Mn-containing symmetric tilt CSL boundary Σ13 (431)[1̄11] in fcc-Cu, substitutional at Cu site, 3.07 solute atoms/nm² by LDA + Landauer transport (remark: the same calculation in r2SCAN missed its lab check on pure metals' clean boundaries; the functionals differ widely on the added resistance; what a magnetic solute adds depends strongly on the functional; may not be converged) -> RA_↑ 0.336 fΩ m², RA_↓ 0.621 fΩ m²
Co on the Ru site at the Σ3 (111)[11̄0] symmetric tilt grain boundary of CsCl-type RuAl, GB solute coverage = 6.49 atoms nm⁻² by LDA + Landauer transport (remark: the same calculation in r2SCAN missed its lab check on pure metals' clean boundaries; the functionals differ widely on the added resistance; what a magnetic solute adds depends strongly on the functional; the functionals differ on the solute's moment; may not be converged; its magnetic state is unsure) -> RA_↑ 1.90 fΩ m², RA_↓ 1.90 fΩ m²